DFT results

Within DFT-PBEsol, WC-type niobium nitride (at 8 GPa) (remark: without LO-TO splitting) is found to have a top zone-centre optical mode of 576 1/cm.